First-principles data

formula  system  theory  result
aqueous-phase [Ge(C2O4)(OH)3(H2O)]−  octahedral, singlet, ligand bound by 2 carboxyl O; ligand, in any protonation state: oxalate  B3LYP-D4/C-PCM with 12 explicit outer waters  mean bond length from Ge to the ligand's carboxyl O 1.982 Å; mean bond length from Ge to hydroxide 1.847 Å; mean bond length from Ge to water 2.023 Å; number of hydrogen bonds donated to the outer waters 5; number of hydrogen bonds accepted from the outer waters 7
aqueous-phase [Ge(C2H4NO2)(OH)4]−  octahedral, singlet, ligand bound by 1 amine N and 1 carboxyl O; ligand, in any protonation state: glycinate  B3LYP-D4/C-PCM with 12 explicit outer waters  mean bond length from Ge to the ligand's carboxyl O 1.989 Å; mean bond length from Ge to the ligand's amine N 2.086 Å; mean bond length from Ge to hydroxide 1.880 Å; number of hydrogen bonds donated to the outer waters 4; number of hydrogen bonds accepted from the outer waters 9